{"formula": "hydroxylated (1̄11) surface of monoclinic ZrO₂ with 4.5 bridging OH groups per nm²", "case": "surface Zr atom (bonded to 6 O, and to Se of the adsorbate; 1.7 Å below the adsorbate-free surface's top heavy atom) beside reacted H2Se (split into HSe (on Zr) and H (on O)), 0.75 nm⁻² coverage", "xc": "HSE06 ΔSCF on r2SCAN+rVV10 geometries", "remark": "its lab check passed, but had no case like this; other products may be lower; less sure for a transition metal in a compound", "Zr 3d5/2 BE shift from the substrate signal [eV]": -0.13}